| Formula | Symmetry | System | Functional | Density of states within about 0.2 eV of the Fermi energy [states/eV per atom] |
|---|---|---|---|---|
| S2TaTi(100) surface | Imm2 | 6.6 Å slab | GGA-PBE | 1.054 |
| β-tin-type InSb | I-4m2 | (100) surface, 11.6 Å film | r²SCAN+SOC | 0.338 |